Formula, Space group, Theory, Remark, Result
AgInSO, P2/m, DFT-PBEsol, -, highest Γ-point phonon frequency of the simulation cell 490.1 1/cm
Cr4CP3, C2, MACE-MPA-0 (machine-learned potential), -, highest Γ-point phonon frequency of the simulation cell 459.8 1/cm
BiSb3O2S4, #8, MACE-MPA-0 (machine-learned potential), -, highest Γ-point phonon frequency of the simulation cell 501.9 1/cm
Ca3Pt3NiPd2Ge6, F222, MACE-MPA-0 (machine-learned potential), -, highest Γ-point phonon frequency of the simulation cell 206.8 1/cm
SrCaScCuO6, #216, SevenNet-0 (machine-learned potential), -, highest Γ-point phonon frequency of the simulation cell 724.1 1/cm
ordered NpAs0.25P0.75, #229, DFT-r2SCAN, doubtful, highest Γ-point phonon frequency of the simulation cell 217.9 1/cm
Y8FeSb3TeSe3, C2/m, SevenNet-l3i5 (machine-learned potential), -, highest Γ-point phonon frequency of the simulation cell 181.4 1/cm; mixing energy relative to Y8FeSb3Te4 and Y8FeSb3Se4 in the R-3m structure 17.28 meV per atom
As4SeS3Br4, #8, PET-OMat-S+D3(BJ) (machine-learned potential), doubtful: it relaxed to a cell whose proportions differ from the given one's by over 8%, highest Γ-point phonon frequency of the simulation cell 325.9 1/cm; mixing energy relative to AsSBr and AsSeBr in the P21/m structure 1.299 meV per atom
K4BiSb3S4Se4, #8, PET-MAD-S 1.6 (machine-learned potential), -, highest Γ-point phonon frequency of the simulation cell 286.6 1/cm
Ag3ICl2Br6, #12, DFT-PBEsol, -, highest Γ-point phonon frequency of the simulation cell 177.9 1/cm; mixing energy relative to AgIBr2 and AgClBr2 in the C2/m structure 5.141 meV per atom
Y9Al3S2O, #164, SevenNet-0 (machine-learned potential), -, highest Γ-point phonon frequency of the simulation cell 363.5 1/cm
CuFeCoSn2, #51, DFT-r2SCAN, doubtful, highest Γ-point phonon frequency of the simulation cell 271.2 1/cm